SevenNet-0 (machine-learned potential) run on Fe4Se3S3 (R32) (remark: doubtful: the cell and its end members may not have kept one structure) finished: energy of mixing from Fe2Se3 and Fe2S3 in the R-3c structure = 10.04 meV/atom
DFT-HSE06 run on ordered Fe2Se0.5S2.5 (No. 5) (remark: doubtful: it includes the strain energy of another functional's geometry) finished: energy of mixing from Fe2Se3 and Fe2S3 in the R-3c structure = 9.893 meV/atom